DFT results

## Pt3SnPbTeS (#160), (1+1) SL
GGA-PBEsol results
remark: doubtful: it relaxed to a cell whose proportions differ from the given one's by over 8%
atomic volume: 21.5 Å3/atom

## HfTiSi2 (#14), (2+2) SL
GGA-PBEsol results
atomic volume: 15.7 Å3/atom

## VS2 (#122)
GGA-PBE results
atomic volume: 25.2 Å3/atom

## Th2SiGeTe2 (#129), (2+2) SL
SevenNet-0 (machine-learned potential) results
atomic volume: 27.1 Å3/atom